crystal  system  method  remark  site-projected s spin magnetisation (PAW sphere) [electrons]
a-In-Ga-O (cation ratio In:Ga = 1:1)  H atom (neighbours In at 1.77 Å (which has 4 O), In at 1.91 Å (5 O); nearest O at 2.34 and 2.67 Å) at an O vacancy holding one H (charge 0; as H on metal; the missing O was bonded to 3 In and 1 Ga; nearest metals In at 1.6 Å, Ga at 2.2 Å, In at 2.3 Å, In at 3.3 Å and Ga at 3.6 Å)  LAK on r2SCAN geometries  a learned potential made the glass; this form is never the stable one in HSE06  0.003